BiMn$_{16}$Si$_{15}$O$_{48}$ (space group P1)
functional: r²SCAN+U
volume: 11.8 Å³ per atom